First-principles data

We ran DFT-r2SCAN on a Ga atom (bonded to 4 O at 1.80 to 1.93 Å) in amorphous In-Ga-Zn oxide (In:Ga:Zn = 2:2:1) (defect-free, quenched sample 1) (remark: such values missed their lab check; a learned potential made the glass) and found that its ⁷¹Ga C_Q is 23.9 MHz and its quadrupolar asymmetry parameter η$_Q$ is 0.61.
We ran DFT-r2SCAN on a Ga atom (bonded to 4 O; 2.86 Å from the defect) at an O vacancy holding two H (charge +2; as one H on metal and a hydroxyl; the missing O was bonded to 3 In; nearest metals In at 2.0 Å, In at 2.1 Å, In at 2.3 Å, Zn at 3.1 Å and In at 3.2 Å) in a-InGaZnO$_4$ (remark: such values missed their lab check; a learned potential made the glass) and found that its ⁷¹Ga C_Q is -18.7 MHz and its quadrupolar asymmetry parameter η$_Q$ is 0.11.
We ran LAK on r2SCAN geometries on a Ga atom (bonded to 4 O; 3.22 Å from the defect) at an O vacancy holding one H (charge +1; as H on metal; the missing O was bonded to 1 In and 2 Ga; nearest metals Ga at 2.1 Å, Ga at 2.5 Å, In at 3.1 Å, Ga at 3.2 Å and Ga at 3.6 Å) in amorphous In-Ga oxide (In:Ga = 2:1) (remark: such values missed their lab check; a learned potential made the glass; the sign means little, as η is near 1) and found that its ⁷¹Ga C_Q is 15.3 MHz.
When a Ga atom (bonded to 4 O at 1.79 to 1.90 Å) in amorphous In-Ga-Zn oxide (In:Ga:Zn = 1:2:1) (defect-free, quenched sample 4) is calculated with LAK on r2SCAN geometries (remark: such values missed their lab check; a learned potential made the glass), the ⁷¹Ga C_Q is -16.9 MHz.
When a Ga atom (bonded to 4 O; 2.34 Å from the defect) at interstitial H (charge -1; as a hydroxyl; nearest metals Ga at 2.3 Å, Zn at 2.5 Å, Ga at 2.8 Å, Zn at 2.8 Å and Ga at 2.9 Å) in amorphous 1:3:2 indium-gallium-zinc oxide is calculated with LAK on r2SCAN geometries (remark: such values missed their lab check; a learned potential made the glass; metals trap two of the electrons, and in HSE06 such forms are almost never as stable as charge +1), the ⁷¹Ga C_Q is 19.9 MHz.
We ran HSE06 on r2SCAN geometries on a Ga atom (neighbours O at 1.83, 1.86, 1.88 and 1.91 Å; nearest metal Ga at 2.99 Å; 3.99 Å from the defect) at an O vacancy (charge +2; the missing O was bonded to 1 In and 2 Ga; nearest metals Ga at 2.6 Å, In at 2.7 Å, Ga at 3.1 Å, Ga at 3.3 Å and Zn at 3.4 Å) in amorphous 1:4:1 indium-gallium-zinc oxide (remark: such values missed their lab check; a learned potential made the glass; includes a lasting rearrangement of the glass) and found that its ⁷¹Ga C_Q is -9.3 MHz and its quadrupolar asymmetry parameter η$_Q$ is 0.88.
When a Ga atom (bonded to 4 O; to 5 O without the defect; 3.45 Å from the defect) at interstitial H (charge -1; as a hydroxyl; nearest metals Ga at 2.4 Å, Zn at 2.6 Å, Zn at 2.8 Å, In at 2.9 Å and Ga at 3.0 Å) in amorphous 4:2:3 indium-gallium-zinc oxide is calculated with HSE06 on r2SCAN geometries (remark: such values missed their lab check; a learned potential made the glass; metals trap two of the electrons, and in HSE06 such forms are almost never as stable as charge +1), the ⁷¹Ga C_Q is -17.1 MHz.
When a Ga atom (bonded to 6 O; 3.51 Å from the defect) at interstitial H (charge -1; as H on metal; nearest metals In at 1.8 Å, In at 2.7 Å, In at 2.7 Å, In at 3.1 Å and In at 3.1 Å) in amorphous 10:1:1 indium-gallium-zinc oxide is calculated with LAK on r2SCAN geometries (remark: such values missed their lab check; a learned potential made the glass; usually not the lowest form at this charge), the ⁷¹Ga C_Q is 23.1 MHz.
We ran HSE06 on r2SCAN geometries on a Ga atom (bonded to 4 O; 3.34 Å from the defect) at an O vacancy holding one H (charge -1; as H on metal; the missing O was bonded to 3 In; nearest metals In at 1.8 Å, In at 1.9 Å, In at 2.1 Å, Ga at 3.5 Å and In at 3.7 Å) in amorphous 3:1:1 indium-gallium-zinc oxide (remark: such values missed their lab check; a learned potential made the glass; it may ionize in a larger cell; metals trap two of the electrons, and in HSE06 such forms are almost never as stable as charge +1) and found that its ⁷¹Ga C_Q is 20.7 MHz.
We ran LAK on r2SCAN geometries on a Ga atom (bonded to 4 O at 1.82 to 1.98 Å) in amorphous In-Ga-O with In:Ga = 3:1 (quenched structure 1, no defects) (remark: such values missed their lab check; a learned potential made the glass) and found that its ⁷¹Ga C_Q is 21.2 MHz.
When a Ga atom (bonded to 5 O at 1.84 to 2.10 Å) in amorphous In-Ga-O with In:Ga = 1:1 (quenched structure 2, no defects) is calculated with HSE06 on r2SCAN geometries (remark: such values missed their lab check; a learned potential made the glass; the sign means little, as η is near 1), the ⁷¹Ga C_Q is -16.6 MHz.
When a Ga atom (bonded to 4 O at 1.81 to 1.89 Å) in amorphous 2:1:1 indium-gallium-zinc oxide (quenched structure 6, no defects) is calculated with r2SCAN with semicore states (remark: such values missed their lab check; a learned potential made the glass), the ⁷¹Ga C_Q is 22.8 MHz.
When a Ga atom (bonded to 4 O; 3.67 Å from the defect) at an O vacancy holding one H (charge -1; as H on metal; the missing O was bonded to 4 Ga; nearest metals Ga at 1.2 Å, Ga at 1.5 Å, Ga at 3.2 Å, Ga at 3.4 Å and Ga at 3.4 Å) in a-Ga$_2$O$_3$ is calculated with LAK on r2SCAN geometries (remark: such values missed their lab check; a learned potential made the glass; metals trap two of the electrons, and in HSE06 such forms are almost never as stable as charge +1), the ⁷¹Ga C_Q is 15.0 MHz.
When a Ga atom (bonded to 4 O; 3.42 Å from the defect) at interstitial H (charge -1; as H on metal; nearest metals Ga at 1.6 Å, Ga at 2.6 Å, Ga at 3.1 Å, Ga at 3.2 Å and Ga at 3.3 Å) in amorphous In-Ga-O with In:Ga = 1:5 is calculated with HSE06 on r2SCAN geometries (remark: such values missed their lab check; a learned potential made the glass; usually not the lowest form at this charge; the sign means little, as η is near 1), the ⁷¹Ga C_Q is 21.1 MHz.
When a Ga atom (bonded to 4 O; 3.15 Å from the defect) at interstitial H (charge -1; as H on metal; nearest metals Ga at 1.5 Å, In at 3.0 Å, In at 3.0 Å, Ga at 3.1 Å and Ga at 3.2 Å) in amorphous In-Ga-O with In:Ga = 1:2 is calculated with HSE06 on r2SCAN geometries (remark: such values missed their lab check; a learned potential made the glass; usually not the lowest form at this charge), the ⁷¹Ga C_Q is -11.2 MHz.
We ran HSE06 on r2SCAN geometries on a Ga atom (bonded to 6 O at 1.90 to 2.11 Å) in amorphous 4:1:1 indium-gallium-zinc oxide (quenched structure 3, no defects) (remark: such values missed their lab check; a learned potential made the glass) and found that its ⁷¹Ga C_Q is -8.0 MHz.
We ran DFT-r2SCAN on a Ga atom (bonded to 5 O; 2.67 Å from the defect) at interstitial H (charge +1; as a hydroxyl; nearest metals Ga at 2.3 Å, Ga at 2.4 Å, Zn at 2.4 Å, Ga at 2.7 Å and Ga at 2.8 Å) in amorphous Ga-Zn-O with Ga:Zn = 5:1 (remark: such values missed their lab check; a learned potential made the glass) and found that its ⁷¹Ga C_Q is -16.8 MHz and its quadrupolar asymmetry parameter η$_Q$ is 0.72.
We ran DFT-r2SCAN on a Ga atom (bonded to 4 O; 2.98 Å from the defect) at interstitial H (charge +1; as a hydroxyl; nearest metals Ga at 2.4 Å, Zn at 2.5 Å, Ga at 2.7 Å, Ga at 2.8 Å and Zn at 2.8 Å) in amorphous Ga-Zn-O with Ga:Zn = 2:1 (remark: such values missed their lab check; a learned potential made the glass) and found that its ⁷¹Ga C_Q is 13.0 MHz and its quadrupolar asymmetry parameter η$_Q$ is 0.18.
We ran DFT-r2SCAN on a Ga atom (bonded to 5 O; 2.38 Å from the defect) at interstitial H (charge -1; as a hydroxyl; nearest metals Zn at 2.3 Å, Ga at 2.4 Å, Zn at 2.7 Å, In at 2.8 Å and Ga at 2.8 Å) in amorphous 3:1:2 indium-gallium-zinc oxide (remark: such values missed their lab check; a learned potential made the glass; it may ionize in a larger cell; metals trap two of the electrons, and in HSE06 such forms are almost never as stable as charge +1; includes a lasting rearrangement of the glass) and found that its ⁷¹Ga C_Q is -19.6 MHz and its quadrupolar asymmetry parameter η$_Q$ is 0.24.
We ran DFT-r2SCAN on a Ga atom (bonded to 4 O; 3.41 Å from the defect) at an O vacancy holding one H (charge -1; as H on metal; the missing O was bonded to 4 Zn; nearest metals Zn at 1.9 Å, Zn at 2.1 Å, Zn at 2.1 Å, Zn at 2.8 Å and Zn at 3.0 Å) in amorphous In-Ga-Zn oxide (In:Ga:Zn = 1:1:4) (remark: such values missed their lab check; a learned potential made the glass; it may ionize in a larger cell; metals trap two of the electrons, and in HSE06 such forms are almost never as stable as charge +1) and found that its ⁷¹Ga C_Q is -14.5 MHz and its quadrupolar asymmetry parameter η$_Q$ is 0.88.
We ran HSE06 on r2SCAN geometries on a Ga atom (bonded to 5 O; 3.65 Å from the defect) at an O vacancy holding two H (charge +2; as one H on metal and a hydroxyl; the missing O was bonded to 1 In, 1 Ga and 2 Zn; nearest metals Zn at 1.8 Å, Zn at 2.0 Å, Ga at 2.2 Å, In at 2.9 Å and Zn at 3.3 Å) in amorphous 2:1:2 indium-gallium-zinc oxide (remark: such values missed their lab check; a learned potential made the glass) and found that its ⁷¹Ga C_Q is -15.7 MHz.
We ran LAK on r2SCAN geometries on a Ga atom (bonded to 4 O at 1.82 to 1.87 Å) in amorphous 1:1:2 indium-gallium-zinc oxide (quenched structure 5, no defects) (remark: such values missed their lab check; a learned potential made the glass; the sign means little, as η is near 1) and found that its ⁷¹Ga C_Q is -7.7 MHz.